DFT results

r²SCAN+rVV10 predicts that Tl16La7UCl40 in Cm (remark: the magnetic order is undecided) has a net magnetic moment of 0.05 μB per atom.
r²SCAN predicts that La2Zn2O5 in Ima2 has a net magnetic moment of 0.00 μB per atom.
r²SCAN predicts that Pt2Fe4Ca in P42/mnm has a net magnetic moment of 1.79 μB per atom.
r²SCAN+rVV10 gives Ac2C2N in P4/nmm a net magnetic moment of 0.00 μB per atom.
r²SCAN predicts that ZnZr3C in Cmcm has a net magnetic moment of 0.00 μB per atom.
r²SCAN gives Zr5ThC5N in P21/m a net magnetic moment of 0.00 μB per atom.
r²SCAN gives TaHfBaTlO6 in F-43m a net magnetic moment of 0.00 μB per atom.
r²SCAN+rVV10 predicts that GeS in P42/n has a net magnetic moment of 0.00 μB per atom.
r²SCAN gives SrGeSF in R-3m a net magnetic moment of 0.00 μB per atom.
r²SCAN+rVV10 predicts that LiAl7As6Se2 in Pmc21 has a net magnetic moment of 0.00 μB per atom.
r²SCAN gives Gd8PbO13 in C2/m (remark: the magnetic order is undecided) a net magnetic moment of 0.21 μB per atom.
r²SCAN predicts that Co7Nb8Ge8 in F-43m (remark: the magnetic order is undecided) has a net magnetic moment of 0.04 μB per atom.